Simulation summary

Calculations on MgHgZnCdTe4 (space group Cm) with LDA yield a mean electron mass of 0.07 m_e. Calculations on RbCd$_{5}$ (space group P6/mmm) with PBEsol yield a density of states within about 0.2 eV of the Fermi level of 0.424 states/eV per atom, a shear modulus (Hill average) of 13.68 GPa, a Young's modulus (Hill average) of 36.08 GPa, an elastic constant C11 of 42.32 GPa, an elastic constant C12 of 23.11 GPa and an elastic constant C13 of 24.68 GPa. With r2SCAN, we obtain for Cs2SiCl6 (space group Fm-3m) a density of 3.118 g/cm³, a mean distance to the nearest neighbour of 2.545 Å, a lattice constant a of 10.26 Å and a mean distance from the Si site to its 6 nearest neighbours of 2.231 Å. Calculations on ordered Ba$_{0.75}$Sr$_{0.25}$ (space group I4/mmm) with HSE06 yield an energy of formation of 0.01 eV/atom.